Simulation summary

| Crystal | Symmetry | Case | Theory | Remark | Result |
|---|---|---|---|---|---|
| Si(111):H with one H per top Si | - | etch step Cl2(g) → Cl (on a further Si) + Cl (on a further Si), with the surface's Si-Si and Si-Si parted (the first reaction of Cl2 near the Ge-Si back bond of (*Si)GeCl3), cell area 1.15 nm² | r2SCAN+rVV10 | - | zero-point correction to the activation barrier (from the adsorbed state) -0.01 eV; zero-point correction to the transition-state energy (relative to the separated reactants) 0.01 eV; zero-point correction to the adsorption energy before reaction 0.02 eV; zero-point correction to the reaction energy (from the separated reactants to the product) 0.03 eV |
| hydroxylated α-cristobalite SiO2(101) (single silanols, 4.9 OH/nm²) | - | O atom (in C2H7HfO3; bonded to H and Hf; accepting an H bond from O) of the adsorbed product of the step O-Hf(OMe)3* + H2O → O-Hf(OH)(OMe)2* + MeOH (earlier: Hf(OMe)4 monomer binds at O-H and loses OMe as MeOH), surface coverage 0.61 nm⁻² | r2SCAN ΔSCF on r2SCAN+rVV10 geometries | its lab check passed, but had no case like this; the product may have lower forms | core-level O 1s binding energy (from the vacuum level of the adsorbate-free surface, calibrated to one measured line) 537.68 eV; core-level O 1s binding-energy shift (relative to the substrate's own line) -0.29 eV; initial-state part of the O 1s shift (relative to the substrate's own line) -0.29 eV; final-state (screening) part of the O 1s shift (relative to the substrate's own line) 0.00 eV |
| monoclinic InAl7N8 | Cm | arsenic substituting for aluminum, alloy with ordered site occupancy, 2a crystallographic site with 4 adjacent nitrogen atoms, 1.91 Å away on average | r2SCAN | - | Bader charge of the As atom (defect charge +2) 2.19 e; Bader charge of the As atom (defect charge 0) 1.28 e; Bader charge of the As atom (defect charge -1) 0.69 e; Bader charge of the As atom (defect charge -2) 0.17 e |
| anatase TiO2:Si (3 Si_Ti per 8 f.u.) | - | one special quasirandom structure, stress-free, space group P2 | PBEsol | not checked against measurements | lowest zone-center optical phonon (24-atom cell, no LO-TO splitting) 82 cm-1; highest zone-center optical phonon (24-atom cell, no LO-TO splitting) 869 cm-1 |
| polar orthorhombic (Pca21) ZrO2 with La on 6.25% of the cation sites and H on 3.12% of the anion sites | - | stress-free, one Zr30La2O62H2 SQS, monodomain, 1 = long axis, 3 = polarization direction with fluorite as the nonpolar reference | r2SCAN+rVV10 | not checked against measurements | piezoelectric constant d33 -3.0 pm/V; piezoelectric constant d31 -2.8 pm/V; piezoelectric constant d32 -2.9 pm/V; piezoelectric constant d15 -3.2 pm/V; piezoelectric constant d24 7.5 pm/V; piezoelectric constant d33,f of a clamped film (along c) -4.84 pm/V |
| Ni(CH2CHCH2)2* → Ni(CH2CHCH2)(CH2CCH2)* + H* on the Si-terminated NiSi2(111) surface | - | - | optB88-vdW//rev-vdW-DF2 | the same calculation in rev-vdW-DF2 missed its lab check; the barrier may be too low, as DFT didn't follow the whole path | activation barrier from the adsorbed reactant 1.45 eV; energy of the transition state relative to the gas-phase reactant -1.53 eV |
| fluorinated silicate glass (SiOF) containing 7 at.% F (Si36F8O68 cell) | - | one HCl molecule, single-cell bottleneck in a ring containing 8 silicon and 8 oxygen atoms, center-to-nearest-atom distance 2.35 Å in the pristine glass, closest approach 1.61 Å between H and O, evaluated at the transition state | r2SCAN+rVV10 | the glass is a bond-switching model | Bader charge of the molecule -0.03 e; bond length in the molecule 1.300 Å; largest displacement of an atom of the glass 0.45 Å; strain energy of the glass 0.45 eV |
| wurtzite GaN | P63mc | vacancy-scandium pair (V(N)–Sc(Ga)), M_tot = 1 μ_B at q = +2, M_tot = 0 μ_B at q = +1 | HISS | - | mass-weighted displacement ΔQ between the charge states (+2/+1) 3.64 amu^½ Å; largest displacement of an atom between the charge states (+2/+1) 0.27 Å |
| gas-phase reaction In(OEt)3 → In(OEt)2 + OEt | - | - | PBE0-D3(BJ) | - | In-O distance to the leaving ligand in the reactant 1.979 Å; total Wiberg-Mayer bond order to the leaving ligand 0.78; relaxed force constant of the bond that breaks 288 N/m; Bader charge on the leaving ligand in the reactant -0.61 e; electronic dissociation energy to unrelaxed fragments 294 kJ/mol |
| non-crystalline InGaZnO4 formed by cooling at 3 kelvin per picosecond | - | O atom (bonded to 1 In, 1 Ga and 1 Zn; 1.66 Å from the defect) at interstitial H (charge -1; as a hydroxyl; nearest metals Ga at 2.5 Å, Zn at 2.5 Å, In at 2.6 Å, In at 2.6 Å and Zn at 3.3 Å) | r2SCAN | such values missed their lab check; a learned potential made the glass; it may ionize in a larger cell; metals trap two of the electrons, and in HSE06 such forms are almost never as stable as charge +1 | quadrupole coupling C_Q of ¹⁷O 4.53 MHz; field-gradient asymmetry η 0.34 |
| h-BN | P63/mmc | platinum interstitial | r2SCAN+rVV10 | - | distance from the Pt atom to its nearest neighbour, N (charge +1) 2.13 Å; distance from the Pt atom to its nearest neighbour, N (charge 0) 2.11 Å; distance from the Pt atom to its nearest neighbour, B (charge -2) 2.14 Å |
| Si0.5Ge0.5(100)-(2×1), with one Cl on each dimer atom, after replacing 6.5 Cl per nm² by F | - | reaction Cl(surface) + HF(g) → F(surface) + HCl(g), 1.23 nm² cell | (RPA+rSE)@PBEsol//r2SCAN+rVV10 | r2SCAN+rVV10 missed its lab check on metals; a rebuilt layer, which a real surface needn't reach; one random arrangement of the alloy | mean reaction energy (from zero up to this coverage) -0.14 eV |
| second transition state for NH3-assisted hydrolysis of the Si–O bond in the SiO2 cluster model Si(OSiH3)2F-OSiH3 in aqueous solution | - | 3 further explicit waters, etchant at 1 mol/L, associative path; at this point: 2 H transfers | ωB97M-V/SMD//B3LYP-D4 | - | Si-O Wiberg bond order (bond to the leaving group) 0.68; intrinsic atomic orbital charge on the central Si 1.90 e; intrinsic atomic orbital charge on the leaving O -1.02 e |
| cubic Ir | Fm-3m | interstitial B at the 1/2⟨110⟩ edge dislocation, 1/2⟨110⟩(111) slip system, dislocation line along ⟨112⟩, one defect every 9.4 Å along the dislocation | PBEsol | - | distance from B to its nearest atom (in the bulk) 2.05 Å; Löwdin charge of B (in the bulk) -0.85 e |
| free pair of neutral chlorine and calcium atoms | - | lowest-energy electronic solution found, classical scattering integral over the repulsive part of the pair potential, Cl impact on Ca at rest, energy as E_lab | scalar-relativistic r2SCAN | not checked against measurements | nuclear stopping cross section (at 188 eV) 328 eV Å²; nuclear stopping cross section (at 565 eV) 564 eV Å²; nuclear stopping cross section (at 1885 eV) 845 eV Å²; nuclear stopping cross section (at 5654 eV) 1100 eV Å² |
| aq. HO2⁻ oxidation of GeH2(OH)-SiH3 (Ge-Si bond, cluster model for SiGe) | - | 1 M etchant, +3 explicit H2O, multi-step oxidation | ωB97M-V/SMD//B3LYP-D4 | this method missed its lab check | Gibbs energy of the reactant complex relative to the separated reactants (25 °C) 14.4 kJ/mol; Gibbs energy of the first transition state relative to the separated reactants (Si-O forms and H transfer, 25 °C) 29.5 kJ/mol; Gibbs energy of the intermediate relative to the separated reactants (with the bond whole, 25 °C) 10.4 kJ/mol; Gibbs energy of the second transition state relative to the separated reactants (Ge-O forms, Ge-Si breaks and O-O breaks, 25 °C) 33.6 kJ/mol; Gibbs energy of the product complex relative to the separated reactants (25 °C) -451.7 kJ/mol |
| cubic Mg4Rh7P6 | Im-3m | r2SCAN-optimized geometry | HSE06 + Boltzmann transport with a constant mean free path | the same calculation in r2SCAN missed its lab check | ordinary weak-field Hall coefficient at 295 K (negative if electron-like) 11.5 ×10⁻¹⁰ m³/C |
| polar orthorhombic (Pca21) ZrO2 with Y on 12.5% of the cation sites and compensating vacancies on 3.12% of the O sites, with the dopants clustered on neighbouring sites | - | stress-free, Zr28Y4O62 cell, single domain, axis 1 the long one and 3 along the polarization as counted from fluorite | HSE06 | not checked against measurements; the polar phase is strongly distorted | piezoelectric constant d33 1.2 pm/V; piezoelectric constant d31 -1.5 pm/V; piezoelectric constant d32 -2.4 pm/V; piezoelectric constant d15 1.5 pm/V; piezoelectric constant d24 11.4 pm/V; piezoelectric constant d33,f of a clamped film (along c) 0.05 pm/V |
| amorphous Ta2O5 film surface with an areal OH density of 4.7/nm² | - | tetraisopropoxohafnium adsorbed, 1.27 nm² slab cell, gas phase at 10 Pa | transition-state theory on HSE06-D3(BJ)//r2SCAN+rVV10 | not checked against measurements; one patch of a glass that a learned potential made; the adsorbed molecule has a nearly broken bond; the slab has a lower form | log10 of the equilibrium fractional coverage by the intact molecule, ignoring reactions (250 °C) 0.0 |
| gaseous CrI2 | - | name: chromium diiodide | ωB97M-V//ωB97X-D3(BJ) | - | Cr 3d share of the extra electron's orbital in the relaxed anion 69 %; Cr 4s share of the extra electron's orbital in the relaxed anion 27 %; root-mean-square radius of the extra electron's orbital in the relaxed anion 1.4 Å |
| m-ZrO2(-111) fluorinated to 18.0 F per nm² | - | reaction ZrBr2* + F* + SiBr4(g) → ZrBr3* + SiFBr3(g) at a top Zr atom (originally bonded to already come out onto the surface, 6.4 Å from its site, and has 6 F), reconstructed surface, 1.33 nm² cell | HSE06-D3(BJ)//r2SCAN+rVV10 | not checked against measurements; a state may be metastable; the surface has many rebuilt forms, and lower ones may exist; the surface is metastable, as it has a lower form | reaction energy of the ligand's uptake -0.29 eV |
| a-InGaZnO (In:Ga:Zn = 3:1:2) | - | O atom (bonded to 4 In; 3.31 Å from the defect) at an O vacancy (charge 0; the missing O was bonded to 3 In and 1 Zn; nearest metals Zn at 1.5 Å, In at 2.0 Å, In at 2.4 Å, In at 2.7 Å and In at 3.4 Å) | r2SCAN | not checked against measurements; a learned potential made the glass; includes a lasting rearrangement of the glass; with the core hole its sign may differ | initial-state O 1s binding-energy shift (relative to its element's mean in the defect-free film) 0.13 eV; initial-state O 1s binding-energy shift (relative to the same atom without the defect) -0.24 eV |
| gas-phase reaction Se(SiMe3)2 + NH3 → Se(SiMe3)(NH2) + SiHMe3 | - | - | transition-state theory on CCSD(T)//PBE0-D3(BJ) | not checked against measurements; a lower saddle may have been missed; the barrier from the reactants' complex may be much higher | log10 of the rate per molecule in s⁻¹ under 100 Pa of the co-reactant (200 °C) -40.5; log10 of the rate per molecule in s⁻¹ under 100 Pa of the co-reactant (300 °C) -32.9; log10 of the rate per molecule in s⁻¹ under 100 Pa of the co-reactant (400 °C) -27.5 |
| gas-phase ligand-exchange reaction PtF6 + AlCl3 → PtClF5 + AlCl2F | - | - | PW6B95-D3(BJ)//ωB97X-D3(BJ) | not checked against measurements; the saddle lies below the separated products; strong spin-orbit coupling is left out | activation enthalpy at 298 K (from separated reactants, triplet path) -144.0 kJ/mol |
| an adatom of Ti on free-standing monolayer 2H-MoSe2 | - | - | rev-vdW-DF2 | such values missed their lab check | transition level above valence band (+2/+1) -0.19 eV; transition level below conduction band (+2/+1) 1.69 eV; transition level relative to the vacuum level (+2/+1) -5.73 eV; transition level above valence band (+1/0) -0.48 eV; transition level below conduction band (+1/0) 1.98 eV; transition level relative to the vacuum level (+1/0) -6.02 eV |
| SiF4 adspecies on the Si termination of tetragonal WSi2(112) | - | - | rev-vdW-DF2 | this method missed its lab check | adsorption energy (negative if bound) -0.21 eV; formation energy (against HF(g), SiH4(g) and H2(g)) -5.37 eV |
| the gas-phase addition VOCl3 + N2H4 → V(NH2NH)(OH)Cl3 | - | - | ωB97X-D3(BJ) | - | H-N distance (broken bond, in the product) 3.66 Å; H-N Mayer bond order (broken bond, in the product) 0.00; V-N distance (new bond in the product) 1.90 Å; V-N Mayer bond order (new bond in the product) 1.64; H-O distance (new bond in the product) 0.97 Å; H-O Mayer bond order (new bond in the product) 0.91 |
| ligand-exchange equilibrium [Hg(H2O)6]²⁺ + C2H7NO ⇌ [Hg(C2H7NO)(H2O)3]²⁺ + 3 H2O in water | - | ligand, in any protonation state: ethanolamine | r2SCAN-D4/SMD//B3LYP-D4 with 12 explicit outer waters | the same calculation in ωB97M-V/SMD missed its lab check; the method's mean absolute error on like measurements is 1.9 log units | log10 of the binding constant at 25 °C 9.3 |
| amorphous Si3N4 with surface densities of 4.3 NH2 and 4.3 NH per nm² | - | diethyl sulfide adsorbed, supercell area of 1.16 nm² | transition-state theory on HSE06-D3(BJ)//r2SCAN+rVV10 | not checked against measurements; one patch of a glass that a learned potential made; the slab has a lower form | Arrhenius activation energy of molecular desorption (250 °C) 0.64 eV; log10 of the rate constant of molecular desorption in s⁻¹ (150 °C) 8.7; log10 of the rate constant of molecular desorption in s⁻¹ (250 °C) 10.1; log10 of the rate constant of molecular desorption in s⁻¹ (350 °C) 11.1; log10 of the rate constant of molecular desorption in s⁻¹ (450 °C) 11.8 |
| Cu on free-standing pristine 1L 1H-MoS2 under +6% biaxial strain (tensile) | - | where the adatom comes to rest | r2SCAN+rVV10 | the spin state depends on the k-mesh | Hirshfeld moment of Cu 0.01 μB; net spin moment 1 μB |
| wurtzite AlN | P63mc | iron interstitial | HSE06 | - | distance from the Fe atom to its nearest neighbour, N (charge +3) 2.00 Å; distance from the Fe atom to its nearest neighbour, N (charge +2) 2.07 Å; distance from the Fe atom to its nearest neighbour, N (charge +1) 2.05 Å; distance from the Fe atom to its nearest neighbour, N (charge 0) 2.02 Å |
| reaction MoCp(CO)2(NO)* → MoCp(CO)(NO)* + CO* on Mo(110) precovered with 1.7 (Cp) per nm² | - | A = 1.75 nm² | harmonic transition-state theory on optB88-vdW//rev-vdW-DF2 | the same calculation in rev-vdW-DF2 missed its lab check on clean surfaces' barriers; an adsorbed state may be short-lived; it may split as it lands; may be too fast, as any rise to the separated fragments isn't counted | log10 of the forward rate constant in s⁻¹ (200 °C) 7.9; log10 of the forward rate constant in s⁻¹ (300 °C) 8.8; log10 of the forward rate constant in s⁻¹ (400 °C) 9.5 |